formula & symmetry & system & method & result \\
\hline
ZnSiN$_{2}$ & R3m & - & DFT-r2SCAN & volume per atom 10.5 Å³ per atom \\
tungsten iron silicide W$_{2}$Fe$_{3}$Si & P6$_{3}$/mmc & parallel spin configuration & WC & largest on-site spin moment 1.342 Bohr magnetons \\